Calculated properties

We ran DFT (PBEsol) on a nanosheet of HfVS2Se2 (remark: doubtful) and found that its work function is 5.56 eV.

When the (001) facet of orthorhombic Pt5NiCu6 (Immm, no. 71) (d_slab = 11.4 Å) is calculated with r2SCAN meta-GGA, the work function is 5.20 eV.

When the (10-11) facet of hexagonal HfV6Sn6 (P6/mmm, no. 191) (d_slab = 12.4 Å) is calculated with HSE06 hybrid DFT, the work function is 4.38 eV.

When the (11-20) facet of rhombohedral Y2SiSe (R-3m, no. 166) (d_slab = 6.1 Å) is calculated with DFT (PBEsol), the work function is 3.61 eV.

We ran DFT (PBEsol) on a (010)-oriented film of La3In2 (around 7 Å in thickness) and found that its work function is 4.04 eV.

When the (100) facet of tetragonal Ti2Ni (I4/mcm, no. 140) (d_slab = 11.9 Å) is calculated with HSEsol, the work function is 3.26 eV.

When the (100) facet of tetragonal Sr2Pd4As3 (I-4m2, no. 119) (d_slab = 6.4 Å) is calculated with SCAN+rVV10, the work function is 3.94 eV.

We ran HSE06 hybrid DFT on the (101) facet of tetragonal Sc4Rh5In (P4/mmm, no. 123) (d_slab = 12.6 Å) and found that its work function is 3.27 eV.

When the (010) facet of orthorhombic Fe2C (diiron carbide) (Pbcm, no. 57) (d_slab = 7.3 Å) is calculated with GAM, the work function is 4.62 eV.

We ran DFT-LDA on the (110) facet of tetragonal Si2C (disilicon carbide) (I41/amd, no. 141) (d_slab = 8.0 Å) and found that its work function is 5.04 eV.

We ran HSE06 hybrid DFT on the (100) facet of orthorhombic Ti2ZnAl3 (Cmmm, no. 65) (d_slab = 7.7 Å) and found that its work function is 4.19 eV.

When the (110) facet of B1 cerium(III) nitride (d_slab = 5.3 Å) is calculated with optPBE-vdW, the work function is 2.69 eV.

We ran DFT-LDA on the (001) surface of Sc2Mo2C3 (C2/m) (15.5 Å film) and found that its work function is 3.85 eV.

We ran DFT (PBEsol) on the (11-20) facet of trigonal RuIrPd (P3m1, no. 156) (d_slab = 6.8 Å) and found that its work function is 4.75 eV.

We ran HSE06 hybrid DFT on the (110) surface of Sc4AgZn (P4/mmm) (9.2 Å film) and found that its work function is 3.14 eV.

We ran r²SCAN+rVV10 on the (10-10) facet of rhombohedral SrAu6Si (R-3m, no. 166) (d_slab = 7.7 Å) and found that its work function is 4.28 eV.